Computed values

We ran r2SCAN on tetragonal HfZrRhZn [P4mm, no. 99] and found that its imaginary dielectric function ε$_2$ (interband only) at 3 eV is 10 and its imaginary dielectric function ε$_2$ (interband only) at 5 eV is 11.